Computed values

r2SCAN predicts that CaBiMgO4 (space group Imma) has an average Ca Bader charge of 1.58 e, an average Bi Bader charge of 2.15 e, an average Mg Bader charge of 1.76 e and an average O Bader charge of -1.37 e.

r2SCAN predicts that beta-RbSmMo2O8 has an effective mass of electrons of 3.30 m_0.